{"compound": "Th5Sn3", "space_group": "P63/mcm, hexagonal", "method": "GGA-PBEsol", "shear modulus (Hill average) [GPa]": 36.66, "Young's modulus (Hill average) [GPa]": 94.91, "elastic constant C11 [GPa]": 142.9, "elastic constant C12 [GPa]": 71.78, "elastic constant C13 [GPa]": 35.16, "elastic constant C33 [GPa]": 130.0}
{"compound": "eskolaite (Cr2O3)", "system": "-2.25% strain along [0001], no Poisson relaxation", "method": "GGA-PBEsol", "largest spin moment on one atom [μB]": 2.491, "energy relative to the unstrained cell [meV/atom]": 5.691, "uniaxial stress, positive in tension [GPa]": -8.110, "experiment": "unstrained Cr2O3 (corundum, R-3c): ordered moment 2.8 μB (for Cr, neutron diffraction)"}